| crystal | system | method | remark | result |
|---|---|---|---|---|
| transformation of surface-bound Mo(NH)Cl into surface-bound Mo(HCl)N on the Mo/N-terminated (001) facet of β-phase Mo2N | - | harmonic transition-state theory on optB88-vdW//rev-vdW-DF2 | the same calculation in rev-vdW-DF2 missed its lab check on barriers; a lower path, on which other bonds change too, may exist; a much lower path may exist | 200 °C forward rate constant, log10(k/s⁻¹) -18.5; 300 °C forward rate constant, log10(k/s⁻¹) -12.8; 400 °C forward rate constant, log10(k/s⁻¹) -8.8; decadic logarithm of the backward rate coefficient in s⁻¹ at 300 °C 6.7 |
| amorphous phase of In-Ga-Zn-O with 10:1:1 cation stoichiometry | In atom (bonded to 5 O; 3.43 Å from the defect) at interstitial H (charge +1; as a hydroxyl; nearest metals In at 2.5 Å, In at 2.6 Å, In at 2.7 Å, In at 2.9 Å and In at 3.1 Å) | r2SCAN | such values missed their lab check, which had only other elements; a learned potential made the glass; includes a lasting rearrangement of the glass; the sign means little, as η is near 1 | ¹¹⁵In C_Q 357 MHz; η (EFG) 0.93 |
| gaseous MoEtCl3 | name: trichloro(ethyl)molybdenum | ωB97M-V//ωB97X-D3(BJ) | not checked against measurements | vertical ionisation energy (VIE) 8.57 eV; IE_ad (rearranged cation structure) 8.23 eV; vertical first electron affinity 1.61 eV; adiabatic electron affinity (EA_a) 2.40 eV; E(neutral) − E(anion) at the anion's equilibrium geometry 3.06 eV |
| amorphous SiO2 with 4.1 OH per nm² | gain peak (mostly the bend of OH bonded to Si) in the infrared difference spectrum (after less before, reacting groups only, field normal to the surface, 20 cm-1 line width) of the step O-H* + Hf(NEtMe)4 → O-Hf(NEtMe)3* + HNEtMe, 1.5 nm² cell | r2SCAN+rVV10 | such values missed their lab check in r2SCAN+rVV10; one small patch, and a learned potential made the glass; the product may have lower forms | harm. freq. 1251 cm-1 |